Calculated properties

[r2SCAN molecular dynamics] (110)-oriented copper with 16.7 × 10¹⁴ sulfur atoms/cm² added to its bare surface, recoil ejection of S from the surface, kick along the outward normal to the S atom, which has 4 S-Cu bonds to the surface and is outermost, 0.72 nm² cell at 0 K, one trajectory after a recoil of 5.734 eV: ΔE_pot(t = 129.6 fs) = 5.03 eV